Simulation summary

Formula & Space group & Case & Theory & Remark & Electron mobility in the photodiode [cm²/Vs] & μ_h (photodiode) [cm²/Vs] \\
\hline
BiSbTe2S & R3m & - & AMSET (on r²SCAN's bands) & without piezoelectric scattering & 527.3 & 167.6 \\
double perovskite Ba2MgTeO6 & - & - & AMSET (on r²SCAN's bands) & - & 65.8 & 4.8 \\
Hg3ZnS4 & P-43m & wavelength: 355, thickness: 2000, diameter: 50, bias: 3, gap: HSE06, bands: hse06 & AMSET (on HSE06's bands) & - & 314.5 & 11.1 \\
Pb2Ga2S5 & Pbca & - & AMSET (on r²SCAN's bands) & - & 17.0 & 22.9 \\
NaTl3Th2Te6 & C2/m & wavelength: 380, thickness: 500, diameter: 5, bias: 0, gap: HSE06, bands: semilocal & AMSET (on r²SCAN's bands) & - & 3.5 & 47.7 \\
NaAg3O2 & Ibam & - & AMSET (on r²SCAN's bands) & - & 21.7 & 24.5 \\
hafnon (HfSiO4) & - & - & AMSET (on r²SCAN's bands) & - & 6.9 & 8.1 \\
AgHg2AlSe4 & I-4 & wavelength: 940, thickness: 600, diameter: 5, bias: 1.2, gap: HSE06, bands: hse06 & AMSET (on HSE06's bands) & - & 398.2 & 20.5 \\